Calculated properties

RbSn$_{2}$(AsO$_{4}$)$_{3}$ (R-3c, rhombohedral) by DFT-r2SCAN => effective mass of holes in the a–b plane 4.2 m_0, effective hole mass along the crystallographic c axis 10 m_0
SnGe$_{2}$Se$_{3}$ (P2$_{1}$/m, monoclinic) by r2SCAN+rVV10 => hole effective mass along the b axis 0.15 m_0, hole eff. mass (4° from ab-plane normal) 0.17 m_0, hole band mass in a direction inclined at 4° to [100] 0.90 m_0